{"formula": "orthorhombic InGaAsP", "sg": "I2₁2₁2₁, #24", "xc": "r2SCAN+rVV10", "net spin moment [μB/atom]": 0.0}
{"formula": "CsNa6Hg4", "sg": "P4/mmm", "xc": "DFT (r2SCAN)", "net spin moment [μB/atom]": 0.0}
{"formula": "monoclinic vanadium oxydifluoride (VOF₂)", "sg": "Cc, #9", "xc": "r2SCAN+U", "remark": "the magnetic order is undecided", "net spin moment [μB/atom]": 0.2}
{"formula": "wallisite (TlPbCuAs₂S₅)", "xc": "hybrid DFT (HSE06)", "net spin moment [μB/atom]": 0.0}
{"formula": "tetragonal TiCo₄Al₃", "sg": "I4/mmm, #139", "xc": "DFT (r2SCAN)", "net spin moment [μB/atom]": 0.0}
{"formula": "hexagonal YAlCO", "sg": "P6₃mc, #186", "xc": "rev-vdW-DF2", "net spin moment [μB/atom]": 0.0}
{"formula": "Zr4CuP", "sg": "P4/mcc", "xc": "DFT (r2SCAN)", "net spin moment [μB/atom]": 0.0}
{"formula": "tetragonal Fe₁₂SiB₅", "sg": "I422, #97", "xc": "DFT (r2SCAN)", "net spin moment [μB/atom]": 1.5}
{"formula": "tetragonal ZnIn₂SnP₄", "sg": "I4̄2m, #121", "xc": "HSE06+D3", "net spin moment [μB/atom]": 0.0}
{"formula": "cubic platinum silicide (PtSi)", "sg": "P2₁3, #198", "xc": "DFT (r2SCAN)", "net spin moment [μB/atom]": 0.0}
{"formula": "hexagonal YPtAs", "sg": "P6₃/mmc, #194", "xc": "rev-vdW-DF2", "net spin moment [μB/atom]": 0.0}
{"formula": "orthorhombic YPd₄", "sg": "Imma, #74", "xc": "DFT (r2SCAN)", "net spin moment [μB/atom]": 0.0}
{"formula": "orthorhombic BiMg₂O₂(AsO₄)", "sg": "Cmcm, #63", "xc": "hybrid DFT (HSE06)", "net spin moment [μB/atom]": 0.0}
{"formula": "D022 niobium trialuminide", "xc": "DFT (r2SCAN)", "net spin moment [μB/atom]": 0.0}
{"formula": "hexagonal PtAg", "sg": "P6̄m2, #187", "xc": "r2SCAN+rVV10", "net spin moment [μB/atom]": 0.0}
{"formula": "orthorhombic yttrium chromate(VI) (Y₂Cr₃O₁₂)", "sg": "Fddd, #70", "xc": "r2SCAN+U", "net spin moment [μB/atom]": 0.0}
{"formula": "orthorhombic SrZn₂O₃", "sg": "Immm, #71", "xc": "hybrid DFT (HSE06)", "net spin moment [μB/atom]": 0.0}
{"formula": "rhombohedral LuHfN₂", "sg": "R3̄m, #166", "xc": "DFT (r2SCAN)", "net spin moment [μB/atom]": 0.0}
{"formula": "hexagonal CsZnP", "sg": "P6₃/mmc, #194", "xc": "r2SCAN+rVV10", "net spin moment [μB/atom]": 0.0}
{"formula": "orthorhombic Ta₅Ga₂As", "sg": "Fmmm, #69", "xc": "r2SCAN+rVV10", "net spin moment [μB/atom]": 0.0}
{"formula": "Y2CS", "sg": "R-3m", "xc": "hybrid DFT (HSE06)", "net spin moment [μB/atom]": 0.0}
{"formula": "GdGa", "sg": "Cmcm", "xc": "DFT (r2SCAN)", "net spin moment [μB/atom]": 3.8}
{"formula": "trigonal Na₂Sn₄O₉", "sg": "P3̄c1, #165", "xc": "DFT (r2SCAN)", "net spin moment [μB/atom]": 0.0}
{"formula": "olivine-type Cd2GeO4", "sg": "Pnma", "xc": "r2SCAN+rVV10", "net spin moment [μB/atom]": 0.0}